Si(100)-(2×1):Cl with Cl–Si–Si–Cl dimers, surface Si atom (bonded to Cl and 2 Si, and to F of the adsorbate; 2.0 Å below the adsorbate-free surface's top heavy atom; one of 2 alike) beside reacted XeF2 (split into Xe (with no bond to the surface) and 2 × F (on Si)), coverage 0.85 per nm² / r2SCAN+rVV10 (remark: other products may be lower) / Si-Cl bond distance: 2.03 Å / bonded Si–Si distance: 2.33 Å / Si–F bond length to the adsorbate: 1.62 Å